DFT results

P21/c Hf0.5Zr0.5O2 with 3.12% of the cations replaced by Ca, charge-balanced by O vacancies at 1.56% site concentration (clamped to the polar phase's (111) plane at +2% biaxial strain, in its own lowest orientation, one quasi-random Zr16Hf15CaO63 cell) was studied in r2SCAN+rVV10, where its mean net Bader charge of Ca equals 1.57 e, its mean net Bader charge of Hf equals 2.72 e, its mean net Bader charge of Zr equals 2.68 e and its mean net Bader charge of O equals -1.35 e.
calcium-doped HfO2 in the polar Pca2_1 phase, Ca on 3.12% of cation sites with compensating V_O on 1.56% of O sites (clamped to the polar phase's (111) plane at -3% biaxial strain, in its own lowest orientation, one quasi-random Hf31CaO63 cell) was studied in r2SCAN+rVV10, where its mean net Bader charge of Ca equals 1.57 e, its mean net Bader charge of Hf equals 2.72 e and its mean net Bader charge of O equals -1.36 e.
Within r2SCAN+rVV10, HfO2 in the tetragonal P42/nmc structure with Ca replacing 6.25% of the cations, charge-balanced by vacancies on 3.12% of the O sites (clamped to the polar phase's (001) plane at +2% biaxial strain, in its own lowest orientation, one quasi-random Hf30Ca2O62 cell) (remark: the tetragonal cell is distorted, and is tetragonal only on average) is found to have a mean net Bader charge of Ca of 1.61 e, a mean net Bader charge of Hf of 2.73 e and a mean net Bader charge of O of -1.37 e.